Computed values

defect chalcopyrite ZnIn2Se4, (100) slab | the study of adsorption in HSE06 (starting from r²SCAN+rVV10's structures) | adsorption energy of H by HSE06 0.33 eV
NbV5C3 (C2/m), (10-1) slab | the study of adsorption in HSE06 (starting from r²SCAN's structures) | adsorption energy of H by HSE06 -1.32 eV
NiCuAl3 (I4mm), (105) surface | the study of adsorption in HSE06 (starting from r²SCAN's structures) (remark: on one of two sides that nearly tie) | adsorption energy of H by HSE06 -0.20 eV
W3Re2C4 (P6_3/mmc), (10-10) slab | the study of adsorption in HSE06 (starting from r²SCAN's structures) | adsorption energy of H by HSE06 -1.30 eV | adsorption energy of Cl by HSE06 -2.11 eV | adsorption energy of H less that of Cl by HSE06 0.81 eV
Ti5Al11 (C2/m), (001) slab | the study of adsorption in HSE06 (starting from r²SCAN's structures) | adsorption energy of H by HSE06 -0.52 eV | adsorption energy of N by HSE06 -1.37 eV | adsorption energy of H less that of N by HSE06 0.85 eV
CdIn2SiP4 (I-42m), (102) slab, slab: large | the study of adsorption in HSE06 (starting from r²SCAN+rVV10's structures) | adsorption energy of H by HSE06 -0.11 eV
Ti2SiN (P6_3/mmc), (10-10) slab | the study of adsorption in HSE06 (starting from r²SCAN's structures) | adsorption energy of H by HSE06 -0.19 eV | adsorption energy of OH by HSE06 -1.12 eV | adsorption energy of H less that of OH by HSE06 0.93 eV
Hf3NbSi4As4 (Pmma), (001) surface | the study of adsorption in HSE06 (starting from r²SCAN's structures) | adsorption energy of H by HSE06 -0.50 eV | adsorption energy of OH by HSE06 0.21 eV | adsorption energy of H less that of OH by HSE06 -0.70 eV